Zr replacing Al in ordered Ga0.5Al0.5Sb in P-4m2 (ordered alloy) was studied in DD-RSH-CAM (remark: this method missed its lab check), where its highest stable charge equals 1 e and its lowest stable charge equals 0.00 e. Pt replacing Cd in wurtzite CdSe was studied in r2SCAN+rVV10 with HSE06 band edges, where its highest stable charge equals 1 e and its lowest stable charge equals -1 e. Within hybrid DFT (HSE06), interstitial Ru in ordered Ga0.875Al0.125As in F-43m (ordered alloy) (remark: a lower state may be missing; a charge may not be stable; this method missed its lab check) is found to have a highest stable charge of 2 e. P on Sb's site in stibnite Sb2S3 in Pnma (on the 4c site with 6 S neighbours at a mean 2.84 Å) was studied in r2SCAN+rVV10 with HSE06 band edges (remark: a lower state may be missing), where its highest stable charge equals 2 e and its lowest stable charge equals -2 e. Sc replacing Mg in Al2MgO4 spinel in Fd-3m was studied in DD-RSH-CAM (remark: a further charge may be stable; this method missed its lab check), where its highest stable charge equals 1 e and its lowest stable charge equals 0.00 e. Within hybrid DFT (HSE06), Zr adsorbed on free-standing single-layer 2H-MoTe2 is found to have a highest stable charge of 2 e and a lowest stable charge of -1 e. Within DD-RSH-CAM, interstitial Mn in ordered AlSb0.75As0.25 in P-43m (ordered alloy) (remark: a lower state may be missing; this method missed its lab check) is found to have a highest stable charge of 2 e and a lowest stable charge of 0.00 e. Cd on Al's site in In3AlAs4 in P-43m (an ordered alloy) was studied in DD-RSH-CAM (remark: this method missed its lab check), where its highest stable charge equals 0.00 e and its lowest stable charge equals -1 e. Within hybrid DFT (HSE06), Fe replacing Y in cubic Y2O3 in Ia-3 (at the 8a Wyckoff position with 6 O nearest neighbours, average distance 2.28 Å) (remark: a charge may not be stable; a further charge may be stable; this method missed its lab check) is found to have a highest stable charge of 2 e. Al_i (intralayer) in free-standing monolayer 2H-MoSe2 was studied in dielectric-dependent range-separated hybrid r2SCAN (remark: its charges may be different centres), where its highest stable charge equals 1 e and its lowest stable charge equals -1 e. Er on Pb's site in Pb2ZrTiO6 in R3m (on the 3a site with 9 O neighbours at a mean 2.77 Å) was studied in DD-RSH-CAM (remark: a further charge may be stable; this method missed its lab check), where its highest stable charge equals 1 e and its lowest stable charge equals 0.00 e. Interstitial Pd in α-GeSe in Pnma was studied in r2SCAN+rVV10 with HSE06 band edges (remark: a lower state may be missing; a charge may not be stable; a further charge may be stable), where its highest stable charge equals 2 e. Within hybrid DFT (HSE06), vanadium replacing Hf in hafnon (HfSiO4) (remark: this method missed its lab check) is found to have a highest stable charge of 1 e and a lowest stable charge of -2 e. Within hybrid DFT (HSE06), Ge on Sb's site in BiSbTe3 in P2/m (an ordered alloy) (remark: this method missed its lab check) is found to have a highest stable charge of 0.00 e and a lowest stable charge of -1 e. Vanadium replacing Ti in cubic TiSrO3 was studied in r2SCAN with HSE06 band edges (remark: this method missed its lab check), where its highest stable charge equals 1 e and its lowest stable charge equals -2 e. P replacing Ge in ordered GeSe0.25S0.75 in P-1 (chemically ordered alloy, 2i lattice site, coordination shell of 2 S and 1 Se with mean radius 2.47 Å) was studied in DD-RSH-CAM (remark: this method missed its lab check), where its highest stable charge equals 1 e and its lowest stable charge equals -1 e.